Calculated properties

compound & space group & system & method & result \\
\hline
SrAsH & P2₁/m & +0.8% biaxial strain in the (010) plane & PBEsol & energy relative to the unstrained cell 0.537 meV/atom; mean in-plane stress, positive in tension 0.537 GPa \\
IrAsTe & Pmn21 & -1% biaxial strain in the (100) plane & PBEsol & energy relative to the unstrained cell 3.659 meV/atom; mean in-plane stress, positive in tension -2.933 GPa \\
kesterite Cu₂ZnSnSe₄ & I4̄ & +2% biaxial strain in the (001) plane, other dimensions held & r2SCAN & energy relative to the unstrained cell 7.692 meV/atom; mean in-plane stress, positive in tension 2.529 GPa \\
Cu2Bi2O2SSe & P4mm & +2.4% uniaxial strain along [001], other dimensions held & MACE-MPA-0+D3(BJ) (machine-learned potential) & energy relative to the unstrained cell 3.036 meV/atom; uniaxial stress, positive in tension 2.382 GPa \\
Ti3InN & Pm-3m & +3% uniaxial strain along [001] & MACE-MPA-0 (machine-learned potential) & energy relative to the unstrained cell 5.887 meV/atom; uniaxial stress, positive in tension 4.234 GPa \\
CuHg2InTe4 & Cm & +1.2% biaxial strain in the (010) plane & PBEsol & energy relative to the unstrained cell 2.102 meV/atom; mean in-plane stress, positive in tension 0.880 GPa \\
dreyerite (BiVO₄) & - & +1.6% biaxial strain in the (001) plane & PBEsol & energy relative to the unstrained cell 3.977 meV/atom; mean in-plane stress, positive in tension 2.675 GPa \\
1T-PdTe₂ & - & +2% uniaxial strain along [11-20], other dimensions held & SevenNet-l3i5 (machine-learned potential) & energy relative to the unstrained cell 2.502 meV/atom; uniaxial stress, positive in tension 1.536 GPa \\